F* + H2* → H* + HF* on Mo(321)
functional: rev-vdW-DF2
dTS(H–H) of the breaking bond: 1.22 angstrom
dTS(H-F), forming bond: 1.03 angstrom
modulus of the imaginary harmonic frequency of the transition structure on a rigid slab: 185 cm-1
net Bader charge of the adsorbate at the transition state: -0.58 e
zero-point energy correction to the forward activation energy: 0.01 eV

the reaction H2* → 2 H* on Ir(111) precovered with 7.8 CH per nm², 1.03 nm² cell
functional: rev-vdW-DF2
remark: a stray imaginary mode, so a lower structure may lie near; the saddle is mainly another motion than the bond's breaking
dTS(H–H) of the breaking bond: 0.78 angstrom
modulus of the imaginary harmonic frequency of the transition structure on a rigid slab: 385 cm-1
net Bader charge of the adsorbate at the transition state: 0.02 e
zero-point energy correction to the forward activation energy: 0.01 eV